First-principles data

Within PBEsol, the (010) surface of TiW3 (Cmmm) (9.0 Å film) is found to have a work function of 4.84 eV. GaAgSbCl (11-20) (R3m, rhombohedral) (thickness t = 8.7 Å) was studied in rSCAN, where its ionization energy equals 5.47 eV.